Calculated properties

[PBE+D3(BJ)] ordered W0.5Mo0.5S0.5Se1.5 (P3m1, No. 156), -1% [11-20] uniaxial strain: mean lateral strain ε_lat = 0.167 %